First-principles data

Q: What does DFT (r2SCAN) give for Cu2Sc2O5 [Pna21] (remark: without LO-TO splitting)?
A: The highest optical phonon frequency at Γ is 664 cm⁻¹.

Q: What does r2SCAN and r2SCAN+rVV10 give for HgZn2Te3 [Cc]?
A: The static dielectric constant is 13.4.

Q: What does HSE06 + spin-orbit coupling give for WMoSeS3 [P3m1, #156]?
A: The intrinsic a-axis conductivity per unit relaxation time (σ_a/τ) at T = 600 K is 0.00020 ×10¹⁸ per Ω m s and the intrinsic a-axis conductivity per unit relaxation time (σ_a/τ) at T = 900 K is 0.011 ×10¹⁸ per Ω m s.

Task: estimate the r2SCAN+U and HSE06 result for MnFe(BO3)2 [P-1, #2].
Answer: high-frequency dielectric constant 4.42, vibrational part of the static dielectric constant 7.57, index of refraction (n) 2.10, linear birefringence 0.212, reflectance in the transparent region below the gap 0.126 and optical polarizability 11.5 Å³ per formula unit

Task: estimate the DFT (r2SCAN) result for Ag6SbF12 [R-3, #148].
Answer: vibrational free energy at 50 K 35 meV atom⁻¹, vibrational free energy at 100 K 30 meV atom⁻¹, vibrational free energy at 200 K 7 meV atom⁻¹, vibrational free energy at 298 K -26 meV atom⁻¹, vibrational free energy at 600 K -167 meV atom⁻¹ and vibrational free energy at 1000 K -413 meV atom⁻¹

Task: estimate the DFT (r2SCAN) result for Ti8CuAg3 [P4/mmm, #123].
Answer: bulk resistivity at room temperature 38.0 μΩ·cm

Q: What does HSE06 + spin-orbit coupling give for electrons in NH4CsF2 [Pnma]?
A: The absolute Seebeck coefficient S(T = 900 K) at doping level N = 1e+18 cm⁻³ is -551 uV/K, the absolute Seebeck coefficient S(T = 900 K) at doping level N = 1e+19 cm⁻³ is -354 uV/K and the absolute Seebeck coefficient S(T = 900 K) at doping level N = 1e+20 cm⁻³ is -170 uV/K.

Q: What does r2SCAN + spin-orbit coupling give for electrons in Cs2Li3I5 [C2/m]?
A: The highest power factor normalised by the relaxation time at 300 K is 6.3 ×10¹⁰ W/(m K² s), the highest power factor normalised by the relaxation time at 600 K is 15 ×10¹⁰ W/(m K² s) and the highest power factor normalised by the relaxation time at 900 K is 22 ×10¹⁰ W/(m K² s).

Task: estimate the DFT (r2SCAN) result for CuAsOSe [P2_1, #4].
Answer: averaged Cu self-IFC 58 N/m, averaged As self-IFC 270 N/m, averaged O self-IFC 210 N/m and averaged Se self-IFC 114 N/m

Q: What does DFT (r2SCAN) give for silicon [C2/m, #12] (300 K)?
A: The force from third-order IFCs as % of that from second-order IFCs at classical thermal displacements is 15, the percentage contribution of four-phonon processes to the scattering of heat-carrying phonons is 6 and the Wigner coherence term as a percentage of total κ_L is 0.00.

Q: What does HSE06 + spin-orbit coupling give for electrons in Sr2C3 [Fdd2]?
A: The absolute Seebeck coefficient S(T = 900 K) at doping level N = 1e+18 cm⁻³ is -751 uV/K, the absolute Seebeck coefficient S(T = 900 K) at doping level N = 1e+19 cm⁻³ is -553 uV/K, the absolute Seebeck coefficient S(T = 900 K) at doping level N = 1e+20 cm⁻³ is -355 uV/K and the absolute Seebeck coefficient S(T = 900 K) at doping level N = 1e+21 cm⁻³ is -159 uV/K.

Task: estimate the r2SCAN + spin-orbit coupling result for valence-band holes in magnesium metaphosphate [C2/c, #15].
Answer: highest power factor normalised by the relaxation time at 300 K 10 ×10¹⁰ W/(m K² s), highest power factor normalised by the relaxation time at 600 K 11 ×10¹⁰ W/(m K² s) and highest power factor normalised by the relaxation time at 900 K 9.8 ×10¹⁰ W/(m K² s)

Task: estimate the HSE06 + spin-orbit coupling result for LaYZn2As2O2 [P4mm, #99].
Answer: intrinsic Seebeck coefficient at 900 K -178 uV/K

Task: estimate the DFT (r2SCAN) result for LiYCu2P2 [P-3m1].
Answer: ρ_a(300 K) 40 μΩ·cm and electrical resistivity along the c axis at 300 K 41 μΩ·cm

Task: estimate the HSE06 + spin-orbit coupling result for valence-band holes in BaGe6N8 [Imm2, #44].
Answer: highest power factor normalised by the relaxation time at 300 K 19 ×10¹⁰ W/(m K² s), highest power factor normalised by the relaxation time at 600 K 31 ×10¹⁰ W/(m K² s) and highest power factor normalised by the relaxation time at 900 K 36 ×10¹⁰ W/(m K² s)

Task: estimate the HSE06 + spin-orbit coupling result for conduction electrons in 2H-copper gallium oxide.
Answer: absolute Seebeck coefficient S(T = 900 K) at doping level N = 1e+18 cm⁻³ -542 uV/K, absolute Seebeck coefficient S(T = 900 K) at doping level N = 1e+19 cm⁻³ -345 uV/K and absolute Seebeck coefficient S(T = 900 K) at doping level N = 1e+20 cm⁻³ -165 uV/K